crystal	space group	system	theory	result
tetragonal CdK₂SiTe₄	I4̄2m	[110]–[001] shear strain: +3.6%	DD-r2SCANH	calculated lowest direct bandgap 2.339 eV
rhombohedral As₄Co₄S₃Se	R3	-	PET-OMat-S (machine-learned potential)	B0 131 GPa
monoclinic F₈HgSb₂	C2/m	-	DSH	calculated band gap Eg 6.0 eV
δ-Al₃Ni₂	-	-	AM05	near-Fermi-level density of states (DOS, window half-width ≈ 0.2 eV) 0.259 states/eV per atom
cubic Mg₆NTl₂	Fm3̄m	-	r2SCAN+SOC	volume 19 A^3/atom
trigonal F₆RbRhSr	P312	-	r2SCAN+SOC	ΔHf -2.8 eV atom⁻¹
tetragonal HfO₁₀Ta₂W	P4	in the HfV₂WO₁₀ lattice	r2SCAN0	calculated band gap Eg 4.3 eV
orthorhombic Fe₃Ga	Immm	[010] axis strained by +2%, remaining dimensions unchanged	PBEsol+SOC	magnetic moment 1.7 Bohr magnetons per atom